First-principles data

Q: What does r2SCAN+rVV10 give for monolayer WS2 on a polar monolayer of α-In2Se3 (√7×√7 on 2×2 cells, rotated by 19°, the polar layer strained to fit, the polar layer's dipole away from WS2, which lies on its sixfold side) (remark: not checked against measurements)?
A: The valence band edge of WS2 relative to the vacuum below the polar layer is -4.855 eV, the conduction band offset (WS2's edge minus the polar layer's) is 1.619 eV and the conduction band edge of WS2 relative to the vacuum below the polar layer is -2.890 eV.